DFT results

Compound & Space group & Theory & Remark & ΔE_f [eV/atom] \\
\hline
monoclinic BiCs₂O₁₀SbSr₄ & C2/m & WC & - & -2.2 \\
Pt6AuCu5 & Immm & GAM & doubtful: it includes the strain energy of another functional's geometry & -0.1 \\
monoclinic S₂Sr & C2/c & PBEsol & - & -1.5 \\
NbNiGe & I4/mmm & optB86b-vdW & doubtful: it includes the strain energy of another functional's geometry & -0.5 \\
monoclinic CHf₅N₄ & C2/m & LDA & doubtful: it includes the strain energy of another functional's geometry & -2.2 \\
orthorhombic Co₃Nb₄Ni₅ & Amm2 & PET-OMat-S (machine-learned potential) & - & -0.2 \\
LiFeSi2O6 & C2/c & r2SCAN & not the ground state & -2.6 \\
tetragonal Cu₅Pd₂Rh & I4/mmm & MS-PBEl & doubtful: it includes the strain energy of another functional's geometry & 0.0 \\